Computed values

| Formula | Space group | Case | Method | Remark | Bader charge of the F atom (defect charge +2) [e] | Bader charge of the F atom (defect charge +1) [e] |
|---|---|---|---|---|---|---|
| ordered inverse spinel SnZn₂O₄ | No. 91 | interstitial fluorine atom | r2SCAN | the guest may have taken a host atom's site | -0.79 | -0.79 |